First-principles data

| Formula | Symmetry | Theory | Result |
|---|---|---|---|
| YAl2N3 | Cmc21 | DFT (r2SCAN) | one-dimensional rms displacement of Y atoms at 298 K 0.071 Å; one-dimensional rms displacement of Al atoms at 298 K 0.061 Å; one-dimensional rms displacement of N atoms at 298 K 0.070 Å |
| L12 MnNi3 | Pm-3m | DFT (r2SCAN) | one-dimensional rms displacement of Mn atoms at 298 K 0.063 Å; one-dimensional rms displacement of Ni atoms at 298 K 0.064 Å |
| monoclinic Mg2Si5N8 | Cc, No. 9 | DFT (r2SCAN) | one-dimensional rms displacement of Mg atoms at 298 K 0.088 Å; one-dimensional rms displacement of Si atoms at 298 K 0.053 Å; one-dimensional rms displacement of N atoms at 298 K 0.067 Å |
| tetragonal BaLa2S4 | I-42d, No. 122 | r2SCAN+rVV10 | one-dimensional rms displacement of Ba atoms at 298 K 0.087 Å; one-dimensional rms displacement of La atoms at 298 K 0.088 Å; one-dimensional rms displacement of S atoms at 298 K 0.094 Å |
| monoclinic Pd2O2F3 | C2/c, No. 15 | DFT (r2SCAN) | one-dimensional rms displacement of Pd atoms at 298 K 0.070 Å; one-dimensional rms displacement of O atoms at 298 K 0.085 Å; one-dimensional rms displacement of F atoms at 298 K 0.100 Å |
| monoclinic NaNi(SO4)F·2H2O | P21/m, No. 11 | r2SCAN+U | one-dimensional rms displacement of Na atoms at 298 K 0.149 Å; one-dimensional rms displacement of Ni atoms at 298 K 0.089 Å; one-dimensional rms displacement of H atoms at 298 K 0.173 Å; one-dimensional rms displacement of S atoms at 298 K 0.090 Å; one-dimensional rms displacement of O atoms at 298 K 0.122 Å; one-dimensional rms displacement of F atoms at 298 K 0.112 Å |
| monoclinic ordered In0.25Ga0.75N | Cm, No. 8 | DFT (r2SCAN) | one-dimensional rms displacement of In atoms at 298 K 0.064 Å; one-dimensional rms displacement of Ga atoms at 298 K 0.061 Å; one-dimensional rms displacement of N atoms at 298 K 0.066 Å |
| orthorhombic Ba6As3O | Cmc21, No. 36 | r2SCAN+rVV10 | one-dimensional rms displacement of Ba atoms at 298 K 0.135 Å; one-dimensional rms displacement of As atoms at 298 K 0.137 Å; one-dimensional rms displacement of O atoms at 298 K 0.141 Å |
| monoclinic NiCrO(PO4) | C2/c, No. 15 | r2SCAN+U | one-dimensional rms displacement of Ni atoms at 298 K 0.065 Å; one-dimensional rms displacement of Cr atoms at 298 K 0.055 Å; one-dimensional rms displacement of P atoms at 298 K 0.054 Å; one-dimensional rms displacement of O atoms at 298 K 0.078 Å |
| triclinic ordered NiPSe1.5S1.5 | P1, No. 1 | r2SCAN+rVV10 | one-dimensional rms displacement of Ni atoms at 298 K 0.100 Å; one-dimensional rms displacement of P atoms at 298 K 0.087 Å; one-dimensional rms displacement of Se atoms at 298 K 0.096 Å; one-dimensional rms displacement of S atoms at 298 K 0.097 Å |
| monoclinic Bi2WO4(TeO3)2 | C2/c, No. 15 | r2SCAN+rVV10 | one-dimensional rms displacement of Bi atoms at 298 K 0.088 Å; one-dimensional rms displacement of W atoms at 298 K 0.076 Å; one-dimensional rms displacement of Te atoms at 298 K 0.079 Å; one-dimensional rms displacement of O atoms at 298 K 0.105 Å |
| trigonal InGeO3 | P-31m, No. 162 | DFT (r2SCAN) | one-dimensional rms displacement of In atoms at 298 K 0.075 Å; one-dimensional rms displacement of Ge atoms at 298 K 0.066 Å; one-dimensional rms displacement of O atoms at 298 K 0.084 Å |
| rhombohedral TlBiPo2 | R-3m, No. 166 | r2SCAN+rVV10 | one-dimensional rms displacement of Tl atoms at 298 K 0.155 Å; one-dimensional rms displacement of Bi atoms at 298 K 0.128 Å; one-dimensional rms displacement of Po atoms at 298 K 0.112 Å |
| Bi2W2O9 | Pbcn | DFT (r2SCAN) | one-dimensional rms displacement of Bi atoms at 298 K 0.084 Å; one-dimensional rms displacement of W atoms at 298 K 0.059 Å; one-dimensional rms displacement of O atoms at 298 K 0.092 Å |
| MnInCr4S8 | F-43m | DFT (r2SCAN) | one-dimensional rms displacement of Mn atoms at 298 K 0.091 Å; one-dimensional rms displacement of In atoms at 298 K 0.089 Å; one-dimensional rms displacement of Cr atoms at 298 K 0.081 Å; one-dimensional rms displacement of S atoms at 298 K 0.086 Å |
| filled skutterudite ThRu4P12 | - | DFT (r2SCAN) | one-dimensional rms displacement of Th atoms at 298 K 0.086 Å; one-dimensional rms displacement of Ru atoms at 298 K 0.047 Å; one-dimensional rms displacement of P atoms at 298 K 0.059 Å |
| monoclinic C4H14Al2N2O10P2 | P21/c, No. 14 | r2SCAN+rVV10 | one-dimensional rms displacement of N atoms at 298 K 0.118 Å; one-dimensional rms displacement of H atoms at 298 K 0.181 Å; one-dimensional rms displacement of Al atoms at 298 K 0.083 Å; one-dimensional rms displacement of C atoms at 298 K 0.128 Å; one-dimensional rms displacement of P atoms at 298 K 0.084 Å; one-dimensional rms displacement of O atoms at 298 K 0.111 Å |
| cubic TiFeIrGa | F-43m, No. 216 | DFT (r2SCAN) | one-dimensional rms displacement of Ti atoms at 298 K 0.057 Å; one-dimensional rms displacement of Fe atoms at 298 K 0.060 Å; one-dimensional rms displacement of Ir atoms at 298 K 0.053 Å; one-dimensional rms displacement of Ga atoms at 298 K 0.062 Å |
| monoclinic Ca2MgRuO6 | P21/c, No. 14 | DFT (r2SCAN) | one-dimensional rms displacement of Ca atoms at 298 K 0.086 Å; one-dimensional rms displacement of Mg atoms at 298 K 0.069 Å; one-dimensional rms displacement of Ru atoms at 298 K 0.056 Å; one-dimensional rms displacement of O atoms at 298 K 0.082 Å |
| monoclinic La3Os2O10 | C2/m, No. 12 | DFT (r2SCAN) | one-dimensional rms displacement of La atoms at 298 K 0.079 Å; one-dimensional rms displacement of Os atoms at 298 K 0.059 Å; one-dimensional rms displacement of O atoms at 298 K 0.086 Å |
| triclinic MgMn2(PO4)2 | P-1, No. 2 | r2SCAN+U | one-dimensional rms displacement of Mg atoms at 298 K 0.098 Å; one-dimensional rms displacement of Mn atoms at 298 K 0.088 Å; one-dimensional rms displacement of P atoms at 298 K 0.073 Å; one-dimensional rms displacement of O atoms at 298 K 0.093 Å |
| tetragonal SrMnSn | P4/nmm, No. 129 | DFT (r2SCAN) | one-dimensional rms displacement of Sr atoms at 298 K 0.104 Å; one-dimensional rms displacement of Mn atoms at 298 K 0.106 Å; one-dimensional rms displacement of Sn atoms at 298 K 0.097 Å |
| orthorhombic Sr3Ni2O5 | Immm, No. 71 | r2SCAN+U | one-dimensional rms displacement of Sr atoms at 298 K 0.069 Å; one-dimensional rms displacement of Ni atoms at 298 K 0.061 Å; one-dimensional rms displacement of O atoms at 298 K 0.082 Å |
| monoclinic Ba2ZnSbP | P21/m, No. 11 | r2SCAN+rVV10 | one-dimensional rms displacement of Ba atoms at 298 K 0.117 Å; one-dimensional rms displacement of Zn atoms at 298 K 0.118 Å; one-dimensional rms displacement of Sb atoms at 298 K 0.113 Å; one-dimensional rms displacement of P atoms at 298 K 0.111 Å |